Computed values

formula & symmetry & functional & energy of formation [eV per atom] \\
\hline
CdO$_6$Pb$_2$W & Pc & r²SCAN & -1.75 \\